Simulation summary

When AlInScYO6 (#146) is calculated with hybrid DFT (HSE06) (remark: doubtful: it includes the strain energy of another functional's geometry), the Sc2InAlO6–Y2InAlO6 mixing energy (R3 endmembers as reference) is 19.14 meV/atom.